DFT results

Q: What does PBEsol give for a (100)-oriented surface of W3Ti (space group C2/m, No. 12) (slab thickness = 4.5 Å)?
A: The E_vac − E_F is 4.71 eV.

Q: What does PBEsol give for the (11-20) surface of VNbN2 (space group P3m1) (4.7 Å film)?
A: The E_vac − E_F is 3.67 eV.

Q: What does rev-vdW-DF2 give for a (11-20)-oriented surface of AlTi3N4 (space group P3m1, No. 156) (slab thickness = 6.4 Å)?
A: The E_vac − E_F is 3.64 eV.

Q: What does PBE give for a (111)-oriented surface of L12 Cu3Pd (slab thickness = 4.2 Å)?
A: The E_vac − E_F is 4.91 eV.

Task: estimate the PBE result for a (0001)-oriented surface of dhcp aluminum (space group P6_3/mmc, No. 194) (slab thickness = 4.7 Å).
Answer: E_vac − E_F 4.25 eV
Experiment gives Al (Fm-3m) a work function of 4.3 eV (approximate).

Q: What does PBE give for a (110)-oriented surface of B2 GaCo (space group Pm-3m, No. 221) (slab thickness = 8.1 Å)?
A: The E_vac − E_F is 4.83 eV.

Q: What does PBEsol give for a (010)-oriented surface of TiZrN2 (space group Pmmn, No. 59) (slab thickness = 4.4 Å)?
A: The E_vac − E_F is 2.68 eV.

Task: estimate the PBE+D3(BJ)+SOC result for a (100)-oriented surface of AuLiO (space group I4/mmm, No. 139) (slab thickness = 9.2 Å).
Answer: E_vac − E_F 5.90 eV

Q: What does PBEsol give for a (110) film of NbO (about 8 Å thick)?
A: The E_vac − E_F is 3.40 eV.

Task: estimate the WC result for a (001)-oriented surface of tungsten digermanide (space group I4/mmm, No. 139) (slab thickness = 4.1 Å).
Answer: E_vac − E_F 4.57 eV

Task: estimate the PBEsol result for a (001)-oriented surface of bcc iron (slab thickness = 4.2 Å).
Answer: E_vac − E_F 3.93 eV
In the lab, it shows a work function of 4.4 eV ((001) face, approximate value).

Task: estimate the PBE result for a slab model of the (100) surface of AlIn6 (thickness ≈ 12 Å, Cd substituted for the outermost In).
Answer: E_vac − E_F 3.88 eV

Q: What does PBE give for a (001)-oriented surface of tetragonal molybdenum dioxide (slab thickness = 8.0 Å)?
A: The E_vac − E_F is 4.03 eV.
Experimentally, MoO2 (P21/c) has a work function of 5.9 eV (photoemission spectroscopy).

Q: What does PW91 give for a (111)-oriented surface of Ir3Nb (space group Pm-3m, No. 221) (slab thickness = 4.5 Å)?
A: The E_vac − E_F is 4.49 eV.

Q: What does PBEsol give for a (100)-oriented surface of MoW2Ge2Si4 (space group Fmm2, No. 42) (slab thickness = 4.6 Å)?
A: The E_vac − E_F is 4.72 eV.

Task: estimate the vdW-DF2 result for a sheet of GeSb2Se4 (space group R3m) (1 layer) (remark: doubtful).
Answer: E_vac − E_F 6.11 eV